According to r2SCAN, RuZnLaSrO6 in Pc, #7 (remark: not an altermagnet) has a spin polarisation of a current along its best direction of 0.00 %, a largest altermagnetic splitting of 0.00 eV and a mean altermagnetic splitting of 0.000 eV. At the r2SCAN level, MnYCsSe3 in Cmcm, #63 shows a volume of 31.1 Å³/atom.